Computed values

formula  symmetry  system  method  remark  result
a 2-atom Cu cluster on Ir(111)  -  unreacted with the surface  RPBE  the same calculation in r2SCAN+rVV10 missed its lab check  energy of the heaped or upright form less the flat-lying form 1.69 eV
α-SiO2(0001) (quartz) with 9.7 geminal Si–OH groups per nm²  -  C atom (in C8H26N4Sn; bonded to 3 H and N; one of 8 alike) of reacted Sn(NMe2)4 (turned into C8H26N4Sn (with H2 from the slab, on O)), areal coverage of 0.70 per square nanometer  r²SCAN+rVV10  other products may be lower  bond length C-H 1.09 Å; bond length C-N 1.48 Å; height above the adsorbate-free surface's top heavy atom 1.9 Å
otherwise clean silicon (001)-(2×1) surface  -  reaction BH2* → BH* + H* (decomposition of an adsorbed fragment; the group's H moves to a surface Si atom that is three or more bonds from its site, and its B atom bonds to a surface Si atom that is two bonds from its site) at the two atoms of one dimer (Si-BH2 and Si-H), 2.36 nm² simulation cell  HSE06-D3(BJ)//r²SCAN+rVV10  not checked against measurements; a bare dimer is flat rather than buckled in some state; the surface rearranged as it relaxed  reaction energy -0.44 eV; reaction energy (to the product, at the best site found) -0.69 eV
ferroelectric orthorhombic HfO2  -  Ni interstitial, growth conditions chosen to minimise the dopant's formation energy, Ni chemical potential 0 eV referenced to the element  r²SCAN with HSE06 band edges  a lower state may be missing; not checked against measurements  formation energy with Fermi level at valence band top (charge +3) -3.52 eV; formation energy with Fermi level at valence band top (charge +2) -2.44 eV; formation energy with Fermi level at valence band top (charge +1) 0.17 eV; formation energy with Fermi level at valence band top (charge 0) 4.11 eV; formation energy with Fermi level at valence band top (charge -1) 9.29 eV; formation energy with Fermi level at valence band top (charge -2) 13.84 eV
bare Pt(111) surface  -  reaction HfCp2Cl2 → Hf(C5H5)Cl2* + C5H5* (HfCp2Cl2 = dichlorobis(cyclopentadienyl)hafnium), 1.07 nm² periodic slab model  RPBE//r²SCAN+rVV10  r2SCAN+rVV10 missed its lab check on barriers; a lower, reacted state exists; its electronic state is in doubt; the saddle covers only part of the step; the saddle may be that of another motion  activation barrier (from the adsorbed state) 0.19 eV
GaMe3 adsorbed on amorphous Si3N4 with 4.3 NH2 and 4.3 NH per nm²  -  molecular adsorption, coverage 0.86 nm⁻²  r²SCAN+rVV10  one small patch, and a learned potential made the glass; the surface is metastable, as it has a lower form  shortest bond from adsorbate Ga to surface N 2.15 Å; largest change in Ga-C bond length on adsorption 0.032 Å
InGaZnO4 in a low-density amorphous state at 4.75 g/cm³  -  metal atom (of those within 4 Å) whose 1s level changes most at an O vacancy (charge +2)  HSE06 ΔSCF on r²SCAN geometries  not checked against measurements; a learned potential made the glass; without the cell's charged background, about 0.2 eV higher per unit of positive charge; some sites aren't minima in HSE06; some sites include a lasting rearrangement of the glass  core-level In 3d binding-energy shift (relative to its element's mean in the defect-free film, mean over 12 sites where that is In) 0.74 eV; core-level In 3d binding-energy shift (relative to its element's mean in the defect-free film, lowest of 12 sites where that is In) 0.09 eV; core-level In 3d binding-energy shift (relative to its element's mean in the defect-free film, highest of 12 sites where that is In) 1.17 eV; core-level In 3d binding-energy shift (relative to its element's mean in the defect-free film, mean over the 9 sites where it's bonded to 4 O) 0.74 eV; core-level In 3d binding-energy shift (relative to its element's mean in the defect-free film, mean over the 3 sites where it's bonded to 5 O) 0.76 eV
tetragonal YCu4Al8  #139  r2SCAN-optimized geometry  r²SCAN + spin-orbit coupling + Boltzmann transport with a constant mean free path  the same calculation in r2SCAN missed its lab check  apparent carrier density from the size of the mean Hall coefficient at 295 K 25.4 ×10²² cm⁻³; Hall mobility at 295 K per nm of mean free path 0.141 cm²/(V s)
the gas-phase reaction Rh(hfac)(cod) + H2 → RhH(cod) + Hhfac  -  cod: 1,5-cyclooctadiene, hfac: hexafluoroacetylacetonato  PBE0-D3(BJ)  -  magnitude of the transition state's imaginary frequency 928 cm-1; H-H distance in the transition state (breaking bond) 1.059 Å; Rh-O distance in the transition state (breaking bond) 3.061 Å; O-H distance in the transition state (forming bond) 1.212 Å; Rh-H distance in the transition state (forming bond) 1.659 Å
cubic Mo  #229  substrate-free layer, 1.1 nm thick, parallel to the (100) plane, 7-layer slab  RPBE on rescaled r²SCAN geometries  functionals differ widely on its moments  largest atomic magnetic moment 0.00 μB
Σ7 (111) twist grain boundary in diamond-cubic Ge  -  -  PBEsol  not checked against measurements; may depend on the cell's size  work of separation 1.73 J/m²
polar Pca2₁ phase of ZrO2 with 3.12 cat.% Sr and compensating vacancies on 1.56% of O sites  -  Zr31SrO63 SQS supercell, one configuration, matched to the polar phase's (001) plane at +2% biaxial strain, own lowest-energy orientation  HSE06 on r²SCAN+rVV10 geometries  not checked against measurements  highest filled level relative to the polar Pca21 film's (aligned at the anions) -0.02 eV; lowest empty level relative to the polar Pca21 film's (aligned at the anions) 0.08 eV
a-InGaZnO (In:Ga:Zn = 10:1:1)  -  In atom (bonded to 6 O; 3.31 Å from the defect) at an O vacancy holding one H (charge -1; as H on metal; the missing O was bonded to 3 In; nearest metals In at 2.1 Å, In at 2.2 Å, In at 2.4 Å, Ga at 2.9 Å and In at 3.5 Å)  LAK on r²SCAN geometries  such values missed their lab check, which had only other elements; a learned potential made the glass; it may ionize in a larger cell; metals trap two of the electrons, and in HSE06 such forms are almost never as stable as charge +1; includes a lasting rearrangement of the glass  quadrupole coupling C_Q of ¹¹⁵In -75 MHz
reactant complex of the gas-phase addition Ta((CH3)3CN)(N(CH3)2)3 + NH3 → Ta((CH3)3CNH)(N(CH3)2)3(NH2)  -  singlet state  PW6B95-D3(BJ)//ωB97X-D3(BJ)  not checked against measurements  enthalpy at 298 K relative to the separated reactants -24.0 kJ/mol
tetragonal (P42/nmc) ZrO2 with Si on 3.12% of the cation sites and uncompensated vacancies on 3.12% of the O sites  -  stress-free, one quasi-random Zr31SiO62 cell  r²SCAN+rVV10  -  mean Born effective charge of Si 3.70 e; mean Born effective charge of Zr 5.34 e; mean Born effective charge of O -2.73 e
conversion of adsorbed NH3 and adsorbed fluorine into adsorbed NH2 and adsorbed HF on W(110)  -  -  r²SCAN+rVV10//rev-vdW-DF2  not checked against measurements  reaction energy (each species adsorbed separately) 0.81 eV
a-GaZnO (Ga:Zn = 1:1)  -  H atom (neighbours Zn at 1.63 Å (which has 3 O), Ga at 1.64 Å (3 O); nearest O at 2.54 and 2.66 Å) at an O vacancy holding two H (charge +2; as one H on metal and a hydroxyl; the missing O was bonded to 2 Ga and 1 Zn; nearest metals Ga at 1.7 Å, Ga at 2.1 Å, Zn at 2.2 Å, Zn at 3.3 Å and Zn at 3.5 Å)  r2SCAN  such values missed their lab check, which had only other elements; a learned potential made the glass  quadrupole coupling C_Q of ²H 0.111 MHz; field-gradient asymmetry η 0.03
single He atom interacting with a free-standing graphene sheet with one C vacancy  -  -  rev-vdW-DF2 on r²SCAN+rVV10 geometries  r2SCAN+rVV10 missed its lab check on the few such cases measured; assumes that the spin changes freely; partly strain, at r2SCAN+rVV10's lattice constant  barrier to pass through the sheet from its physisorption well 3.37 eV
alpha-Al2O3  R-3c  interstitial Ru, net spin 1 μB at charge +3 and 0 μB at charge +2, in a metastable form at charge +3  r2SCAN  this method missed its lab check  transition level above valence band (+3/+2) 1.07 eV; transition level below conduction band (+3/+2) 6.08 eV
adsorbate-free Ru(0001) against model SiOCH (methylated a-SiO2, 2.8 Si-bound CH3 and 1.4 OH per square nanometre)  -  initial uptake of bis(ethylcyclopentadienyl)ruthenium after the inhibitor trimethoxy(propyl)silane (100 Pa; a full layer wherever it stays), partial pressure of the precursor: 10 Pa  transition-state theory on rev-vdW-DF2//r²SCAN+rVV10 (no better than guessing on published processes)  this method missed its lab check on sticking probabilities; first steps on ideal surfaces, not a film's selectivity; one patch of a glass that a learned potential made; the slab may have a lower form; this approach missed its lab check on selectivity; uptake on Ru(0001) is rough; uptake on SiOCH may be too high  log10 of the uptake rate on Ru(0001) over that on SiOCH (250 °C) 1.7; log10 of the uptake rate on Ru(0001) over that on SiOCH (350 °C) 0.7
2×1 reconstruction of the clean Ge(001) surface  -  reaction Si2H6(g) → Si2H5* + H* (dissociative adsorption; Si2H5 goes to the Sn atom and H to the Ge atom) at neighbouring atoms of two dimers in one row (bare Ge and bare Sn), 2.56 nm² simulation cell  r²SCAN+rVV10  this method missed its lab check on barriers  activation barrier (from the adsorbed state) 0.63 eV; transition-state energy (relative to the separated reactants) 0.10 eV; reverse barrier 1.22 eV; overall barrier (largest rise from any state to a later one) 0.63 eV
zinc-blende ZnSe  F-43m  Cu on Zn's site  HSE06  -  distance from the Cu atom to its nearest neighbour, Se (charge 0) 2.41 Å; displacement of the Cu atom from the lattice site (charge 0) 0.01 Å; distance from the Cu atom to its nearest neighbour, Se (charge -1) 2.41 Å; displacement of the Cu atom from the lattice site (charge -1) 0.00 Å
Ge DB backed by three Ge atoms near the Ge(001)/Al2O3 interface  -  0.6 Å into the Ge from interface 2, the lower (001) face of Ge against Al2O3, total charge +1, reaction: Ge-H + H on an anion → bare Ge + H2  HSE06  one path at one site in one model; the end was held apart, and is no minimum; the path dips below its start; the reactants have a lower arrangement; not checked against measurements  reaction energy (final less initial state) 2.11 eV
clean NiAl(110)  -  Cl atom (bonded to Mo) of intact adsorbed MoCl5, areal coverage of 1.08 per square nanometer  r²SCAN on r²SCAN+rVV10 geometries  may be in another magnetic state  Bader charge of Cl (ground state) -0.50 e; local spin moment of Cl (ground state) -0.11 μB
reaction TiCl2(NH3)(g) + e⁻ → TiCl(NH3)⁺(g) + Cl⁻(g) + e⁻  -  -  PBE0-D3(BJ)//ωB97X-D3(BJ)  not checked against measurements  thermochemical threshold energy at 0 K 7.47 eV
gaseous Ru(hfac)2  -  hfac: hexafluoroacetylacetonato  ωB97M(2)//PBE0-D3(BJ)  -  energy of the singlet relative to the triplet 40.5 kJ/mol
yttrium aluminum garnet (Y3Al5O12)  -  C substitutional on Y  DD-RSH-CAM  this method missed its lab check on levels  emission width at 300 K (hole capture at charge 0) 1.26 eV
reaction Rh(Me-amd)(CO)2* → Rh(CH3NC(CH3)NCH2)(CO)2* + H* on Rh(111)  -  Me-amd: N,N'-dimethylacetamidinate  harmonic transition-state theory on optB88-vdW//rev-vdW-DF2  the same calculation in rev-vdW-DF2 missed its lab check on barriers  log10 of the forward rate constant in s⁻¹ (200 °C) 7.8; log10 of the forward rate constant in s⁻¹ (300 °C) 8.9; log10 of the forward rate constant in s⁻¹ (400 °C) 9.7; log10 of the reaction probability per collision from the gas (300 °C) 0.0
cubic CoAl  #221  substrate-free layer, 3.02 nm thick, parallel to the (111) plane, conduction along [1-21] at 300 K, 37 layers of atoms, each face ending in aluminum  PBEsol  not checked against measurements  ballistic conductance per width 16.3 G₀/nm; ballistic conductance per cross-sectional area 0.419 ×10¹⁵ S/m²; ratio to the bulk's ballistic conductance per area 0.937; ratio to the bulk's conductivity (at the same constant relaxation time) 0.709
TaP  I41md  slip by [1-10] on (112), between atomic planes 1.81 Å apart  PBEsol on r²SCAN geometries  not checked against measurements  unstable stacking fault energy (relaxed only along the normal) 3090 mJ/m²
an isolated pair of neutral Mg and Cr atoms  -  lowest electronic state found  scalar-relativistic r²SCAN  -  energy of the next electron configuration found above the lowest (1.2 Å apart) 0.14 eV; energy of the next electron configuration found above the lowest (1.3 Å apart) 0.12 eV; energy of the next electron configuration found above the lowest (1.4 Å apart) 0.11 eV; energy of the next electron configuration found above the lowest (1.6 Å apart) 0.15 eV; energy of the next electron configuration found above the lowest (1.8 Å apart) 0.50 eV; energy of the next electron configuration found above the lowest (2 Å apart) 0.82 eV
the gas-phase reaction SiEtCl3 → SiCl3 + Et  -  -  a collision-limit estimate on r²SCAN-D4//PBE0-D3(BJ)  not checked against measurements  log10 of an upper bound on the high-pressure rate constant in s⁻¹ (200 °C) -18.0; log10 of an upper bound on the high-pressure rate constant in s⁻¹ (300 °C) -11.4; log10 of an upper bound on the high-pressure rate constant in s⁻¹ (400 °C) -6.8